{"formula": "neutral C atom interacting with a neutral Ne atom in vacuum", "case": "state: lowest found, energy reference: free atoms", "xc": "scalar-relativistic r2SCAN", "remark": "not checked against measurements", "interaction energy (1.3 Å apart) [eV]": 3.260, "interaction energy (1.4 Å apart) [eV]": 2.236, "interaction energy (1.5 Å apart) [eV]": 1.529, "interaction energy (1.6 Å apart) [eV]": 1.034, "interaction energy (1.8 Å apart) [eV]": 0.445, "interaction energy (2 Å apart) [eV]": 0.169}
{"formula": "neutral Na atom interacting with a neutral Mo atom in vacuum", "case": "state: lowest found, energy reference: free atoms", "xc": "scalar-relativistic ωB97M-V", "remark": "not checked against measurements", "interaction energy (0.2 Å apart) [eV]": 8702.9, "interaction energy (0.25 Å apart) [eV]": 5387.3, "interaction energy (0.3 Å apart) [eV]": 3507.6, "interaction energy (0.35 Å apart) [eV]": 2400.3, "interaction energy (0.4 Å apart) [eV]": 1715.7, "interaction energy (0.45 Å apart) [eV]": 1262.9}
{"formula": "isolated neutral Zr–Zr diatomic system", "case": "state: lowest found, energy reference: free atoms", "xc": "scalar-relativistic CCSD(T)", "remark": "not checked against measurements", "interaction energy (1 Å apart) [eV]": 198.6, "interaction energy (1.1 Å apart) [eV]": 125.7, "interaction energy (1.2 Å apart) [eV]": 79.92, "interaction energy (1.3 Å apart) [eV]": 50.23, "interaction energy (1.4 Å apart) [eV]": 30.69, "interaction energy (1.5 Å apart) [eV]": 17.93}
{"formula": "neutral Mg atom interacting with a neutral Ag atom in vacuum", "case": "state: lowest found, energy reference: free atoms", "xc": "scalar-relativistic ωB97M-V", "remark": "not checked against measurements", "interaction energy (1.8 Å apart) [eV]": 2.895, "interaction energy (2 Å apart) [eV]": 0.856, "interaction energy (2.2 Å apart) [eV]": -0.093, "interaction energy (2.4 Å apart) [eV]": -0.491}
{"formula": "neutral Mn atom interacting with a neutral Xe atom in vacuum", "case": "state: lowest found, energy reference: free atoms", "xc": "scalar-relativistic ωB97M-V", "remark": "not checked against measurements", "interaction energy (0.7 Å apart) [eV]": 659.5, "interaction energy (0.8 Å apart) [eV]": 413.3, "interaction energy (0.9 Å apart) [eV]": 267.2, "interaction energy (1 Å apart) [eV]": 172.6, "interaction energy (1.1 Å apart) [eV]": 113.1, "interaction energy (1.2 Å apart) [eV]": 76.80}
{"formula": "neutral Se atom interacting with a neutral Bi atom in vacuum", "case": "state: lowest found, energy reference: free atoms", "xc": "scalar-relativistic r2SCAN", "remark": "not checked against measurements; lacks spin-orbit coupling, which matters here", "interaction energy (1.8 Å apart) [eV]": 5.684, "interaction energy (2 Å apart) [eV]": -0.049, "interaction energy (2.2 Å apart) [eV]": -2.341}
{"formula": "neutral Ti atom interacting with a neutral Ag atom in vacuum", "case": "state: lowest found, energy reference: free atoms", "xc": "scalar-relativistic CCSD(T)", "remark": "not checked against measurements", "interaction energy (0.3 Å apart) [eV]": 6954.2, "interaction energy (0.35 Å apart) [eV]": 4670.4, "interaction energy (0.4 Å apart) [eV]": 3268.7, "interaction energy (0.45 Å apart) [eV]": 2357.8, "interaction energy (0.5 Å apart) [eV]": 1746.4, "interaction energy (0.6 Å apart) [eV]": 995.9}
{"formula": "neutral Ga atom interacting with a neutral Re atom in vacuum", "case": "state: lowest found, energy reference: free atoms", "xc": "scalar-relativistic PBE0", "remark": "not checked against measurements", "interaction energy (0.8 Å apart) [eV]": 458.0, "interaction energy (0.9 Å apart) [eV]": 276.6}
{"formula": "neutral Cd atom interacting with a neutral Sb atom in vacuum", "case": "state: lowest found, energy reference: free atoms", "xc": "scalar-relativistic r2SCAN", "remark": "not checked against measurements", "interaction energy (1.4 Å apart) [eV]": 49.27, "interaction energy (1.5 Å apart) [eV]": 32.29, "interaction energy (1.6 Å apart) [eV]": 21.25, "interaction energy (1.8 Å apart) [eV]": 9.124, "interaction energy (2 Å apart) [eV]": 3.720, "interaction energy (2.2 Å apart) [eV]": 1.352}
{"formula": "neutral Cr atom interacting with a neutral Cu atom in vacuum", "case": "state: lowest found, energy reference: free atoms", "xc": "scalar-relativistic CCSD(T)", "remark": "not checked against measurements; less sure, as one determinant describes the pair poorly", "interaction energy (1 Å apart) [eV]": 75.59, "interaction energy (1.1 Å apart) [eV]": 47.33, "interaction energy (1.4 Å apart) [eV]": 11.71, "interaction energy (1.6 Å apart) [eV]": 4.168}
{"formula": "neutral V atom interacting with a neutral Hg atom in vacuum", "case": "state: lowest found, energy reference: free atoms", "xc": "scalar-relativistic MP2", "remark": "not checked against measurements", "interaction energy (1.6 Å apart) [eV]": 15.28, "interaction energy (1.8 Å apart) [eV]": 6.950, "interaction energy (2 Å apart) [eV]": 2.957, "interaction energy (2.2 Å apart) [eV]": 1.050, "interaction energy (2.4 Å apart) [eV]": 0.182, "interaction energy (2.6 Å apart) [eV]": -0.146}
{"formula": "neutral He atom interacting with a neutral Na atom in vacuum", "case": "state: lowest found, energy reference: free atoms", "xc": "scalar-relativistic Hartree-Fock", "remark": "not checked against measurements", "interaction energy (1.2 Å apart) [eV]": 4.474, "interaction energy (1.3 Å apart) [eV]": 2.954, "interaction energy (1.4 Å apart) [eV]": 1.986, "interaction energy (1.5 Å apart) [eV]": 1.369, "interaction energy (1.6 Å apart) [eV]": 0.975, "interaction energy (1.8 Å apart) [eV]": 0.555}